Computed values

K$_{5}$AuBi$_{2}$ in R$\bar{3}$m, No. 166 was studied in r2SCAN meta-GGA, where its m$_{e}$* equals 0.17 m_e.
Within r2SCAN meta-GGA, LuCuO$_{3}$ in Pbcm, No. 57 is found to have a m$_{e}$* of 2.86 m_e.
Within HSEsol, CO2 in Pa-3 (at 2 GPa) is found to have a m$_{e}$* of 0.71 m_e.
SrPtCl$_{6}$ in R$\bar{3}$m, No. 166 was studied in r2SCAN+rVV10 (remark: doubtful), where its m$_{e}$* equals 0.41 m_e.
C$_{4}$H$_{4}$O$_{2}$ in P2$_{1}$, No. 4 (at a pressure of 0.5 GPa) was studied in DFT-LDA, where its m$_{e}$* equals 1.82 m_e.
Within GFN1-xTB (tight binding), B7NP6 in I-4m2 is found to have a m$_{e}$* of 0.45 m_e.
TiSnPtS$_{6}$ in R3, No. 146 (+2% (0001) biaxial strain) was studied in HSE06+D3, where its m$_{e}$* equals 1.16 m_e.
Al$_{2}$Se$_{3}$ in Imm2, No. 44 was studied in AM05, where its m$_{e}$* equals 0.20 m_e.
Within r2SCAN meta-GGA, Zn$_{3}$Ga$_{3}$Si$_{2}$TaO$_{14}$ in P321, No. 150 (using the Zn$_{3}$Al$_{3}$Si$_{2}$TaO$_{14}$ cell parameters) is found to have a m$_{e}$* of 0.36 m_e.
Within DFT (PBEsol), LaYSn$_{2}$Sb$_{2}$O$_{12}$ in P31m, No. 157 is found to have a m$_{e}$* of 0.50 m_e.
Within HSE06 hybrid DFT, PtN2 in Pa-3 (-1.5% biaxial strain in the (111) plane, other dimensions held) is found to have a m$_{e}$* of 0.75 m_e.
ordered MgSb$_{0.5}$P$_{1.5}$ in Cmc2$_{1}$, No. 36 was studied in HSE06 hybrid DFT, where its m$_{e}$* equals 0.40 m_e.
C$_{16}$H$_{8}$F$_{4}$I$_{2}$N$_{2}$O$_{2}$ in P$\bar{1}$, No. 2 was studied in rVV10, where its m$_{e}$* equals 1.58 m_e.
Within DFT (PBEsol), CaLi2SiTe4 in I-42m is found to have a m$_{e}$* of 0.30 m_e.
Within r2SCAN+D3(BJ), ordered GaOCl$_{0.5}$Br$_{0.5}$ in Pmm2, No. 25 is found to have a m$_{e}$* of 0.33 m_e.
Within mTASK, C$_{2}$N$_{2}$S in Cmce, No. 64 (using the C$_{2}$N$_{2}$Se cell parameters) is found to have a m$_{e}$* of 1.56 m_e.
Within DFT-LDA, ScBr$_{2}$I in C2/m, No. 12 (-2.4% (001) biaxial strain) is found to have a m$_{e}$* of 1.13 m_e.
Within DFT-LDA, CdHgSi2P4 in I-4 (on the lattice of MgHgSi2P4) is found to have a m$_{e}$* of 0.32 m_e.
Within DFT (PBEsol), AlPO4 in P6222 is found to have a m$_{e}$* of 0.54 m_e.
zinc-blende GaN (under uniaxial strain of -0.8% in the [110] direction) was studied in GLLB-SC, where its m$_{e}$* equals 0.18 m_e. In experiments on unstrained GaN (zincblende, F-43m), the electron mass is 0.15 m_e (band edge).
Ag$_{2}$ZnBr$_{2}$I$_{2}$ in P1, No. 1 was studied in DFT (PBEsol), where its m$_{e}$* equals 0.23 m_e.
C$_{10}$H$_{8}$Br$_{2}$Cl$_{2}$As$_{2}$Pt in P$\bar{1}$, No. 2 was studied in r2SCAN meta-GGA, where its m$_{e}$* equals 0.79 m_e.
Within r2SCAN+rVV10, NaYSn2O6 in P4/mmm is found to have a m$_{e}$* of 0.26 m_e.
Within DFT (PBEsol), YSc$_{6}$InN$_{8}$ in C2/m, No. 12 is found to have a m$_{e}$* of 0.25 m_e.